## NbMn$_2$Co$_4$Ge [P4/mmm, No. 123]
r²SCAN results
net spin moment: 1.37 Bohr magnetons per atom

## Fr$_2$Se$_2$ [P-62m, No. 189]
r2SCAN+rVV10 results
net spin moment: 0.00 Bohr magnetons per atom

## SrGe$_3$Br$_6$ [P3m1, No. 156]
r2SCAN+rVV10 results
net spin moment: 0.00 Bohr magnetons per atom

## NaLaCrRuO6 [P21]
r2SCAN+U results
net spin moment: 0.00 Bohr magnetons per atom

## CaY$_2$Ni$_3$Sb$_3$ [P3m1, No. 156]
PBE results
net spin moment: 0.00 Bohr magnetons per atom

## Ta$_2$V$_3$B$_4$ [Immm, No. 71]
r²SCAN results
net spin moment: 0.00 Bohr magnetons per atom

## LaSnGe [Cmcm, No. 63]
r²SCAN results
net spin moment: 0.00 Bohr magnetons per atom

## rock-salt BaTe [Fm-3m]
r2SCAN+rVV10 results
net spin moment: 0.00 Bohr magnetons per atom

## KLi2P [Pmmn]
LAK results
net spin moment: 0.00 Bohr magnetons per atom

## SrCl$_2$·2H$_2$O [C2/c, No. 15]
r2SCAN+rVV10 results
net spin moment: 0.00 Bohr magnetons per atom

## AuSbTe [C2/m]
r²SCAN results
net spin moment: 0.00 Bohr magnetons per atom

## CaMg4ZnP4 [Pm]
r2SCAN+rVV10 results
net spin moment: 0.00 Bohr magnetons per atom

## alpha-MnC₂O₄·2H₂O
r2SCAN+U+rVV10 results
net spin moment: 0.00 Bohr magnetons per atom

## TlSb [P21/c]
r2SCAN+rVV10 results
net spin moment: 0.00 Bohr magnetons per atom

## Zr$_2$WO$_7$ [P-1, No. 2]
PBE results
net spin moment: 0.00 Bohr magnetons per atom

## TlCuO [I4/mmm, No. 139]
r²SCAN results
net spin moment: 0.00 Bohr magnetons per atom

## AlSbO$_4$ [P-42$_1$m, No. 113]
r2SCANh results
net spin moment: 0.00 Bohr magnetons per atom

## chalcopyrite AgAlSe$_2$
HSE06 results
net spin moment: 0.00 Bohr magnetons per atom

## ZrOTe [P213]
r2SCAN+rVV10 results
net spin moment: 0.00 Bohr magnetons per atom

## NiGaSi [I4/mmm, No. 139]
r²SCAN results
net spin moment: 0.00 Bohr magnetons per atom

## Mg$_2$Ni$_5$O$_4$F$_6$ [R-3m, No. 166]
r2SCAN+U results
remark: the magnetic order is undecided
net spin moment: 0.12 Bohr magnetons per atom

## NiAs-type CuSn [P6$_3$/mmc, No. 194]
r²SCAN results
net spin moment: 0.00 Bohr magnetons per atom

## Li$_2$BaMg [Fm-3m, No. 225]
r²SCAN results
net spin moment: 0.00 Bohr magnetons per atom

## CsMgPdF$_5$ [Pnma, No. 62]
r2SCAN+rVV10 results
net spin moment: 0.00 Bohr magnetons per atom